Simulation summary

the CpRu(CO)2CH3/CH3OH thermal ALD process for Ru on Ru(0001) (doses: 10 Pa for 2 s then 100 Pa for 10 s, with 5 s purges) was studied in a mean-field microkinetic model on rev-vdW-DF2 (worse than guessing on published processes) (remark: this model missed its lab check; the model has no sink for the precursor's carbon, so any that stays limits growth; no growth of Ru, with solid C favoured; that may be false, as this functional puts deposition too far uphill), where its net growth per cycle (GPC) of Ru at 100 °C equals 0.00 atoms/nm², its net growth per cycle (GPC) of Ru at 200 °C equals 0.00 atoms/nm², its net growth per cycle (GPC) of Ru at 300 °C equals 0.00 atoms/nm² and its net growth per cycle (GPC) of Ru at 400 °C equals 0.00 atoms/nm².